Formula; Symmetry; Theory; ΔH_f [eV atom⁻¹]
TaMo4Ga; Cmmm; DFT-r2SCAN; -0.06